Computed values

| compound | space group | system | expt. | functional | result |
|---|---|---|---|---|---|
| OsSbS | P21/c | - | - | r2SCAN | enthalpy of formation -0.33 eV/atom |
| Sc2BNH | R-3m | - | - | PBE | total magnetic moment per atom 0.00 μ_B/atom |
| InZnMg2 | No. 123 | - | - | phonons alone in r2SCAN, at 300 K | electron λ_mfp (300 K, r2SCAN) 13.4 nm |
| Li2Sn2S3 | R-3m | - | - | HSE06 | computed minimum vertical gap between the valence and conduction bands 0.99 eV; density 3.92 g cm⁻³; formation energy with respect to competing phases 89 meV per atom |
| In4PtIrLi | No. 123 | - | - | PBEsol | minimum eigenvalue of the electron-phonon resistivity tensor ρe-ph at 300 K 9.17 μΩ-cm; electrical resistivity anisotropy ratio (max/min) 1.05; phonon-limited electrical resistivity at 77 K from the Ziman formula 1.89 μΩ-cm; phonon-limited (1/ρ)(dρ/dT) at T = 300 K 0.35 % per K; electron momentum relaxation time at 300 K (Drude model) 11.2 fs; PBEsol plasma energy 6.83 eV |
| Be2Li2AsP | No. 129 | - | - | r2SCAN | density 2.78 g cm⁻³; formation energy with respect to competing phases 5 meV per atom; cohesion energy 3.45 eV/atom |
| NbLuO4 | No. 141 | - | - | HSE06 | enthalpy of formation -3.14 eV/atom |
| tetragonal KSbF6 | No. 132 | - | - | HSE06 | computed minimum vertical gap between the valence and conduction bands 7.74 eV |
| rock-salt NbC | - | - | linear thermal expansion coefficient = 6.65 10⁻⁶/K (face-centred cubic) | PBEsol, fully quasi-harmonic | PBEsol orientation-averaged coefficient of linear thermal expansion α at 300 K in the full quasiharmonic approximation 5.9 ppm/K |
| PtSrP2 | No. 63 | - | - | r2SCAN | atomic volume 21.2 Å³ per atom |
| GaSeCl | Pnnm | - | - | DD-RSH-CAM with spin-orbit coupling | computed band gap 4.53 eV |
| Na3BF6 | No. 225 | - | - | HSE06 | computed band gap 8.81 eV |
| Sr2IrSiC6 | P-6m2 | wavelength: 633, thickness: 10 | - | PBEsol | colour coordinate b* 5; chroma C* 14; integrated solar absorptance A_sol of an optically flat surface 45 %; luminous transmittance in daylight (10 nm film) 59 %; spectral width of the hyperbolic region 0.69 eV; reflectance difference between polarizations at 633 nm 56 points |
| InCdLiS2 | No. 160 | - | - | PBEsol | enthalpy of formation -0.75 eV/atom |
| TcNb2H | No. 140 | - | - | r2SCAN | enthalpy of formation -0.07 eV/atom |
| RhFe6Mn | No. 166 | - | - | r2SCAN | total magnetic moment per atom 2.66 μ_B/atom |